Computed values

clean Si(001)-2×1, reaction GeCl2(g) → GeCl2* (addition to dangling bonds; the Ge atom bridges the two sites) at the two atoms of one dimer (bare Si and bare Si), 2.36 nm² cell by r2SCAN+rVV10 (remark: this method missed its lab check on barriers; no saddle was found) -> activation barrier relative to the start of the reaction pathway 0.00 eV